{"compound": "Sn4Ge3Si3", "space_group": "Imm2", "method": "DFT-r2SCAN", "N(E) within ~0.4 eV of EF [states/eV per atom]": 0.063}
{"compound": "HfPt3Se5Te3", "space_group": "P3m1", "system": "Sb dopant on a Se site (site 4 of 5), sublattice concentration 1/15", "method": "HSE06+D3(BJ)", "substitution energy E_sub [eV]": 0.0}
{"compound": "Fe3Co3Ni4 intermetallic", "space_group": "P3m1", "system": "Cu dopant on a Ni site (next to 3 Fe and 9 Ni), 25% Cu-doped", "method": "DFT-r2SCAN", "N(E) within ~0.4 eV of EF [states/eV per atom]": 0.778, "electron spin polarization in an energy window around EF [%]": -65.48, "total magnetic moment per cell [Bohr magnetons]": 15.13, "maximum local spin moment [Bohr magnetons]": 2.725}
{"compound": "barium indium phosphide (BaInP)", "space_group": "P4/nmm", "system": "(100) surface plane, film 11.3 angstroms in thickness", "method": "HSEsol+SOC", "N(E) within ~0.2 eV of EF [states/eV per atom]": 0.216}
{"compound": "barium gold indium germanide (BaAuIn2Ge)", "space_group": "I4mm", "system": "Mg dopant on an In site, sublattice concentration 1/10", "method": "DFT-PBEsol", "N(E) within ~0.4 eV of EF [states/eV per atom]": 0.363}
{"compound": "Ca3Y3As2PS3", "space_group": "Cm", "method": "DFT-HSE06", "computed band gap [eV]": 1.1}
{"compound": "Ca5In intermetallic", "space_group": "P4/mmm", "method": "r²SCAN+rVV10", "N(E) within ~0.4 eV of EF [states/eV per atom]": 0.871}
{"compound": "CaPbO3", "space_group": "Pnma", "system": "(001) surface, 5.7 Å film", "method": "MS0", "electron affinity (EA) [eV]": 4.0}